Task: estimate the a search for hops corrected in HSE06 (with a learned potential, which alone relaxed some or all structures) result for Nd6Mg3GeSe14 (space group P3) (ion: Mg, by: vacancy, directions: 1).
Answer: migration barrier for Mg by vacancies along the easiest path, by HSE06 0.80 eV

Task: estimate the a search for hops corrected in HSE06 (with a learned potential, which alone relaxed some or all structures) result for Mg3VO4 (space group Pm-3m, #221) (ion: Mg, by: vacancy, directions: 1).
Answer: migration barrier for Mg by vacancies along the easiest path, by HSE06 1.78 eV

Task: estimate the a search for hops corrected in HSE06 (with a learned potential, which alone relaxed some or all structures) result for spinel MgSc2Se4 (space group Fd-3m, #227).
Answer: migration barrier for Mg by vacancies along the easiest path, by HSE06 0.44 eV

Task: estimate the a search for hops corrected in HSE06 (with a learned potential, which alone relaxed some or all structures) result for NiAs-type MgSe (ion: Mg, by: vacancy, directions: 1).
Answer: migration barrier for Mg by vacancies along the easiest path, by HSE06 0.38 eV